Within HSEsol, hexagonal HfSiO4 (hafnium silicate) (space group P-6m2) (ε_biax = +2% in the (10-10) plane, all other strains zero) is found to have a computed E_gap of 6.29 eV. As measured, unstrained HfSiO4 (amorphous) has a band gap of 6.0 eV.
An ultrathin sheet of magnesium tin sulfide MgSnS2 (uniaxially strained by +1% along a shortest lattice vector) was studied in GLLB-SC (remark: doubtful), where its m_e* equals 0.31 m0.
Within PBE, monoclinic ordered W0.125Mo0.875N (space group P2/m) is found to have an a-axis length of 4.957 Å, a cell length b of 2.857 Å, a lattice parameter c of 11.44 Å, a theoretical density of 9.918 g/cc, an average nearest-neighbour interatomic distance of 2.166 Å and a β angle of the conventional unit cell of 90.00 °.
Within PBE+D3(BJ), MoSeS (space group P-6m2) (+1.5% biaxial strain in the (0001) plane) is found to have a strain component in the direction normal to (0001) of -0.543 %.
Within PBEsol, monoclinic hafnium titanium nickel silicide HfTi2NiSi4 (space group Pm) (at p = 5 GPa) is found to have an a-axis length of 4.931 Å, a cell length b of 3.752 Å, a lattice parameter c of 6.271 Å, a theoretical density of 6.498 g/cc, an average nearest-neighbour interatomic distance of 2.407 Å and a minimum first-shell distance around Ti of 2.556 Å.
Within GFN1-xTB (tight binding), titanium dioxide(B) (space group C2/m) is found to have a lowest optical phonon frequency at Γ (imaginary shown as negative) of 102.4 cm^-1.
Within r²SCAN, YAlGa2N4 (space group I-4) is found to have a directionally averaged hole effective mass (harmonic mean) of 1.742 m0.
orthorhombic AuCuSn8 intermetallic (space group C222) (ε_[100] = +2%, uniaxial) was studied in PBEsol, where its a-axis length equals 6.564 Å, its cell length b equals 11.49 Å, its lattice parameter c equals 6.424 Å, its theoretical density equals 8.292 g/cc, its average nearest-neighbour interatomic distance equals 2.777 Å and its minimum first-shell distance around Au equals 2.854 Å.